1. tetragonal HgZn₂SeTe₂ (I4̄m2): Stillinger-Weber (force field) modulus of rigidity (Hill average) 20.65 GPa, aggregate Young's modulus Y (VRH) 55.18 GPa, elastic stiffness coefficient c11 76.31 GPa, elastic stiffness coefficient c12 39.38 GPa, elastic stiffness coefficient c13 48.34 GPa, elastic stiffness coefficient c33 82.56 GPa